r²SCAN+rVV10 gives In_{Ge} in rhombohedral GeSSnTe [R3m, #160] (sublattice concentration 1/7) a lattice constant a of 4.150 Å, a lattice constant c of 21.10 Å, a mean distance from the doped site to its 6 nearest neighbours of 2.937 Å and a change in volume per atom of 0.507 %.
DFT-r2SCAN gives monoclinic Al2Ga2N3Sb [Pm, #6] a lattice constant a of 4.525 Å, a lattice constant b of 3.191 Å and a lattice constant c of 8.235 Å.
DFT-PBE gives cubic Ba3S4Sr [Pm-3m, #221] a lattice constant a of 6.362 Å.
DFT-PBE predicts that SnPb2CGe2 [P3m1] has a lattice constant a of 4.241 Å and a lattice constant c of 10.61 Å.
DFT-r2SCAN gives Sn_{P} (site 4 of 7) in rhombohedral Al4Ga3P7 [R3m, #160] (doped with 14.3% tin) a lattice constant a of 3.888 Å, a lattice constant c of 68.81 Å, a mean distance from the doped site to its 4 nearest neighbours of 2.647 Å and a change in volume per atom of 4.941 %.
DFT-PBEsol predicts that a (001)-oriented film of NiP2 (nickel diphosphide) (around 14 Å in thickness) has a lattice constant a of 5.396 Å, a lattice constant b of 5.396 Å, a mean distance to the nearest neighbour of 2.180 Å and a height between the outermost atoms of 11.46 Å.
PBE+D3(BJ) predicts that orthorhombic NbScSe2Te2 [Pmn2_1, #31] has a lattice constant a of 3.617 Å, a lattice constant b of 6.455 Å, a lattice constant c of 13.05 Å, a density of 6.004 g/cm³, a mean distance to the nearest neighbour of 2.679 Å and a mean spacing of the layers of 6.526 Å.
DFT-PBEsol gives a (001)-oriented film of WSi2 (tungsten disilicide) (around 8 Å in thickness) a lattice constant a of 3.202 Å, a mean distance to the nearest neighbour of 2.547 Å and a height between the outermost atoms of 6.354 Å.
DFT-PBE predicts that tetragonal Co9S8 (nonacobalt octasulfide) [I4/mmm, #139] has a lattice constant a of 6.923 Å and a lattice constant c of 9.792 Å.
DFT-PBEsol gives C substituting for N in InGaAl2N4 [P-42m] (1 in 16) a lattice constant a of 4.572 Å, a lattice constant c of 4.565 Å, a mean distance from the doped site to its 4 nearest neighbours of 2.027 Å and a change in volume per atom of 0.864 %.
DFT-r2SCAN predicts that Ag substituting for Pd in PdNiSi2 [Pmn21] (1 in 8) has a lattice constant a of 3.419 Å, a lattice constant b of 5.386 Å, a lattice constant c of 5.874 Å, a mean distance from the doped site to its 10 nearest neighbours of 2.628 Å and a change in volume per atom of 0.787 %.
DFT-PBE gives rhombohedral Hf3N8Si3 [R3, #146] a lattice constant a of 9.249 Å and a lattice constant c of 6.713 Å.
DFT-PBE gives trigonal B2PSb [P3m1, #156] a lattice constant a of 3.464 Å and a lattice constant c of 5.764 Å.
DFT-PBE gives rhombohedral BrCu2P [R3m, #160] a lattice constant a of 3.643 Å, a lattice constant c of 21.07 Å, a density of 4.895 g/cm³, a mean distance to the nearest neighbour of 2.281 Å and a shortest distance between two atoms of 2.162 Å.
rVV10 gives monoclinic Se3TeW2 [Cm, #8] a lattice constant a of 6.808 Å, a lattice constant b of 27.21 Å and a lattice constant c of 3.410 Å.
DFT-PBEsol predicts that Ga_{Al} (site 2 of 5) in trigonal Al10MoW [P312, #149] (sublattice concentration 1/30) has a lattice constant a of 4.880 Å, a lattice constant c of 8.827 Å, a mean distance from the doped site to its 12 nearest neighbours of 2.789 Å and a change in volume per atom of 0.041 %.